DFT results

[PBEsol] V3Co (space group Pm-3n), Sb substituting for Co, 1 in 8: near-Fermi-level density of states (DOS, window half-width ≈ 0.4 eV) = 1.120 states/eV per atom
[PBEsol] monoclinic Hg6 S1 Se4 Te1 (space group Cm, No. 8): V/N = 29.3 A^3/atom
[PBEsol] tetragonal As1 Pd1 Y1 (space group P4/nmm, No. 129), neutral nitrogen interstitial, 24-atom simulation cell: near-Fermi-level density of states (DOS, window half-width ≈ 0.4 eV) = 0.337 states/eV per atom
[PBEsol] tetragonal Cl2 Fr4 O1 (space group I4/mmm, No. 139), (100) surface, 8.7 Å thick: electron affinity = 1.87 eV